First-principles data

AlB2-type yttrium diboride / optB86b-vdW / density of states within about 0.4 eV of the Fermi level: 0.334 states/eV per atom
Pt3CuAl4 (R3), Sn-on-Al substitution (next to 1 Cu and 6 Pt), 6.25% Sn doping / r2SCAN+rVV10+SOC / density of states within about 0.4 eV of the Fermi level: 0.239 states/eV per atom
MgCuAl2 (Cmcm), Cd substituting for Al, 1 in 16 / DFT-PBEsol / density of states within about 0.4 eV of the Fermi level: 0.279 states/eV per atom
WVS3Se (P3m1), neutral S vacancy defect (site 3 of 3), supercell size: 24 atoms / DFT (LDA) / density of states within about 0.4 eV of the Fermi level: 0.292 states/eV per atom
Mo6C5 (C2/m) / DFT-r2SCAN / density of states within about 0.4 eV of the Fermi level: 0.565 states/eV per atom
Pd3Cu (I4/mmm), neutral C at an interstitial site, supercell size: 32 atoms / DFT-PBEsol (remark: doubtful) / density of states within about 0.4 eV of the Fermi level: 0.878 states/eV per atom
RuVCN (P3m1), W-on-vanadium substitution (next to 6 N), 1-in-8 replacement / DFT-PBEsol (remark: doubtful: the average over energy may be far from the value at the Fermi level itself, and can even change the other way) / density of states within about 0.4 eV of the Fermi level: 0.584 states/eV per atom
PdNi4 (C2/m) / DFT (LDA) / density of states within about 0.4 eV of the Fermi level: 1.642 states/eV per atom / spin polarisation near the Fermi level: -60.11 % / largest spin moment on one atom: 0.705 μB
Li4RhH4 (I4/m) / DFT-PBEsol / density of states within about 0.4 eV of the Fermi level: 0.140 states/eV per atom
TaW (Cmmm), Zr-on-Ta substitution, 1-in-16 replacement / DFT-PBEsol / density of states within about 0.4 eV of the Fermi level: 0.770 states/eV per atom
ordered W0.5Mo0.5Al5 (P312), Sn-on-Al substitution (site 5 of 5), 1-in-30 replacement / DFT-PBEsol / density of states within about 0.4 eV of the Fermi level: 0.201 states/eV per atom
InGaNAs (R3m), neutral In-on-As antisite, supercell size: 28 atoms / DFT-PBE / density of states within about 0.4 eV of the Fermi level: 0.166 states/eV per atom
Hf2Zr3TaN6 (P3m1), Nb-on-Hf substitution (site 2 of 2), 25% Nb doping / DFT-PBE / density of states within about 0.4 eV of the Fermi level: 0.330 states/eV per atom
WSnSe4 (P-6m2) / DFT-r2SCAN (remark: doubtful: the average over energy may be far from the value at the Fermi level itself, and can even change the other way) / density of states within about 0.4 eV of the Fermi level: 0.229 states/eV per atom
ZrSnSe4 (P2/m), Nb-on-Sn substitution, 1-in-4 replacement / PBE+D3(BJ) / density of states within about 0.4 eV of the Fermi level: 0.258 states/eV per atom
Mn6ZnGaN2 (Fm-3m) / DFT-PBE / density of states within about 0.4 eV of the Fermi level: 0.740 states/eV per atom / spin polarisation near the Fermi level: -19.70 % / largest spin moment on one atom: 1.270 μB
WGeSi (I4mm), As-on-Ge substitution, 1-in-9 replacement / DFT-PBEsol / density of states within about 0.4 eV of the Fermi level: 0.211 states/eV per atom
Mn2IrGe (F-43m), Sb-on-Ge substitution, 25% Sb doping / DFT-PBEsol / density of states within about 0.4 eV of the Fermi level: 0.734 states/eV per atom / spin polarisation near the Fermi level: 78.98 % / net spin moment of the cell: 13.02 μB / largest spin moment on one atom: 3.048 μB
MoNbS4 (P-6m2), neutral S vacancy defect (next to 3 Nb), supercell size: 24 atoms / DFT-r2SCAN / density of states within about 0.4 eV of the Fermi level: 0.247 states/eV per atom
Ge3C2S2 (P3) / MS2 / density of states within about 0.4 eV of the Fermi level: 0.147 states/eV per atom
WMo3N4 (P-3m1), neutral Mo vacancy (site 2 of 2), 32-atom cell / DFT-r2SCAN / density of states within about 0.4 eV of the Fermi level: 0.363 states/eV per atom
HfNbC2 (P4/mmm), neutral Hf-on-Nb antisite, 32-atom cell / DFT-r2SCAN / density of states within about 0.4 eV of the Fermi level: 0.241 states/eV per atom
Co3NiFe8 (Pm-3m), neutral Fe-on-Co antisite, 24-atom cell / DFT-PBEsol / density of states within about 0.4 eV of the Fermi level: 0.979 states/eV per atom / spin polarisation near the Fermi level: -40.28 % / net spin moment of the cell: 54.22 μB / largest spin moment on one atom: 2.704 μB
Hf3TiC2N2 (R3m) / DFT-r2SCAN / density of states within about 0.4 eV of the Fermi level: 0.248 states/eV per atom
MoReS2Te2 (Imm2) / DFT-PBE / density of states within about 0.4 eV of the Fermi level: 0.397 states/eV per atom
Ti4CN3 (R-3m), B-on-C substitution, 1-in-4 replacement / DFT-PBEsol / density of states within about 0.4 eV of the Fermi level: 0.354 states/eV per atom
TaSiC2 (P63mc) / DFT (LDA) / density of states within about 0.4 eV of the Fermi level: 0.345 states/eV per atom
ordered SnS1.5Te0.5 (P3m1) / rev-vdW-DF2 / density of states within about 0.4 eV of the Fermi level: 0.266 states/eV per atom
HfTaTe4 (P2/m) / rev-vdW-DF2 / density of states within about 0.4 eV of the Fermi level: 0.507 states/eV per atom
Sn6Ge3Si5 (Cm), Sb-on-Sn substitution (site 2 of 6), 8.33% Sb doping / DFT-PBE / density of states within about 0.4 eV of the Fermi level: 0.158 states/eV per atom
Cr5Te5S3 (Cm) / DFT-r2SCAN / density of states within about 0.4 eV of the Fermi level: 0.257 states/eV per atom / spin polarisation near the Fermi level: 67.07 % / largest spin moment on one atom: 2.838 μB
Al3In (R-3m), neutral H interstitial, under -1.5% of biaxial strain in the (111) plane, 36-atom cell / DFT-PBE / density of states within about 0.4 eV of the Fermi level: 0.429 states/eV per atom